First-principles data

initially bare β-Si3N4(10-10), after adsorbing 3.0 HF per nm², 1.32 nm² cell by r2SCAN+rVV10 (remark: a rebuilt layer, which a real surface needn't reach) => avg. Bader partial charge prior to modification, surface N binding 1 added H -2.28 e, post-modification mean Bader charge of surface N bound to 1 added H -2.03 e, starting mean length of the surviving N–Si back bonds at surface N to which 1 added H will be bonded 1.614 Å, mean N–Si back-bond length after modification, intact back bonds of surface N bonded to 1 added H 1.698 Å